First-principles data

BiAlSe3 (R3m) by DFT-LDA => computed bandgap energy 0.65 eV
AuCs5O2S (P4/mmm) by DFT (PBEsol) => computed bandgap energy 1.28 eV
Cd2MgSe2Te (Cm) by HSE06 hybrid DFT => computed bandgap energy 1.60 eV
Ta3TiSi2 (Fmm2), +1.5% biaxial strain in the (001) plane by HSE06 hybrid DFT => computed bandgap energy 0.00 eV
SnSi5C6 (P3m1), -2.4% biaxial strain in the (0001) plane by HSE06 hybrid DFT => computed bandgap energy 1.26 eV
ZnTe (P6_3mc) by HSE06 hybrid DFT => computed bandgap energy 2.24 eV; vs measured: ZnTe (phase not stated): band gap 2.25 eV (direct, mainly room-temperature values)
PdTeO3 (P2_1/m), +0.5% biaxial strain in the (001) plane by rMGGAC => computed bandgap energy 1.01 eV
ZnMg2O3 (I4/mmm), +1.6% uniaxial strain along [001], other dimensions held by WC => computed bandgap energy 2.25 eV
CdLiRbSe2 (I-4m2) by rSCAN => computed bandgap energy 2.00 eV
Al4GaInAs6 (P3m1) by GW (G0W0 from r2SCAN) => computed bandgap energy 1.56 eV
CaSrGe (F-43m), on the lattice of SrCaSi by OFR2 => computed bandgap energy 0.53 eV
ZnAu2Zr (P4/mmm) by LDA+SOC => computed bandgap energy 0.00 eV